Computed values

When an O atom (bonded to 2 In and 2 Zn; 3.58 Å from the defect) at an O vacancy (charge 0; the missing O was bonded to 1 In and 3 Zn; nearest metals Zn at 1.7 Å, In at 1.9 Å, Zn at 1.9 Å, Zn at 2.2 Å and Zn at 3.0 Å) in In-Zn-O in the amorphous phase (In:Zn at. ratio 1:3) is calculated with LAK on r²SCAN geometries (remark: such values missed their lab check; a learned potential made the glass; it may ionize in a larger cell; the sign means little, as η is near 1), the quadrupole coupling C_Q of ¹⁷O is -3.50 MHz.